crystal  system  theory  remark  result
amorphous MgSiO3  one H2O molecule, at one cell's bottleneck, in a ring of 2 Mg, 5 Si and 7 O atoms, centred 1.65 Å from the nearest atom of the undisturbed glass, closest contact H to O 1.65 Å  transition-state theory on r2SCAN+rVV10  not checked against measurements; a learned potential made the glass; for the intact gas, which may also react with the glass; a lower path may be missing; uncertain by an order of magnitude or more; a real film may be far more permeable  log10 P at 200 °C for that cell (dilute-gas permeability P in mol/(m·s·Pa)) -22.7; log10 P at 400 °C for that cell (dilute-gas permeability P in mol/(m·s·Pa)) -20.7; log10 P at 900 °C for that cell (dilute-gas permeability P in mol/(m·s·Pa)) -18.7
IrCl3* → IrCl2* + Cl* on Si-terminated IrSi(011) (b < a < c) with 19.1 Ir nm⁻² preadsorbed  surface cell area 1.57 nm²  optB88-vdW//rev-vdW-DF2  the same calculation in rev-vdW-DF2 missed its lab check on clean surfaces' barriers; the surface itself rearranges  transition-state energy relative to the gas-phase reactant -5.86 eV
(0001) surface of β-Si3N4 bearing 6.0 NH2 and 6.0 NH per square nanometer  band of the Si-N stretch of NH bonded to Hf and Si (one mode per cell) at the reacting site after the step N-H* + Hf(NEtMe)4 → N-Hf(NEtMe)3* + HNEtMe, cell area 1.5 nm²  PBEsol  such values missed their lab check in r2SCAN+rVV10; the product may have lower forms  harmonic frequency 867 cm^-1
reaction Ni(CH2CHCH2)(Cp)* → Ni(cyclo[CCHCHCHCH])(CH2CHCH2)* + H* on Si-terminated NiSi2(111) precovered with 7.8 Cl per nm²  surface cell area 1.15 nm²  harmonic transition-state theory on r2SCAN+rVV10//rev-vdW-DF2  the same calculation in rev-vdW-DF2 missed its lab check on clean surfaces' barriers; the surface itself rearranges; the layer rearranges into a higher form than its reference, and a lower one may exist; a lower path may have been missed; may be too fast, as any rise to the separated fragments isn't counted  lg(k_fwd/s⁻¹) at 200 °C -11.6; lg(k_fwd/s⁻¹) at 300 °C -7.6; lg(k_fwd/s⁻¹) at 400 °C -4.8; log10 γ (reaction probability per gas-phase collision with the surface, no blocking by the layer, 300 °C) -18.6